DFT results

compound  space group  case  functional  result
SnSe2  -  isolated sheet  revTPSS  calculated band gap E_g 0.8 eV
K2PtCl6-type Rb2TiCl6  -  (111) face, 5.9 Å thick  GGA-PBE  E_surf 0.1 J m-2
monoclinic InGa2Se2S  Cm  -  PET-OMAD-S+D3(BJ) (machine-learned potential)  formation enthalpy -0.5 eV atom⁻¹
Cd2SSe  R3m  (11-20) surface, 6.3 Å film  PBE+D3(BJ)  ionization potential (IP) 5.7 eV
Ti3AlC  Pm-3m  La substituting for Ti, 1 in 24  r²SCAN  DOS within ~0.4 eV of E_F 0.614 states/eV per atom
WC  Cmcm  (001) surface, 5.9 Å film  GGA-PBEsol  mean nearest-neighbour distance 2.012 angstrom; film thickness (nucleus to nucleus) 4.380 angstrom; shortest nearest-neighbor distance 1.964 angstrom
monoclinic Be2CdZnTeSe3  Cm  -  PET-OMat-S (machine-learned potential)  modulus of rigidity (Hill average) 29.41 GPa; aggregate Young's modulus Y (VRH) 75.01 GPa; highest zone-center phonon frequency of the computed cell 493.1 cm^-1; enthalpy of mixing ΔH_mix from the Cm end members Be2CdZnTe4 and Be2CdZnSe4 0.706 meV atom⁻¹
orthorhombic BaBr2  -  (001) face, 14.8 Å thick  r²SCAN  electron affinity 1.6 eV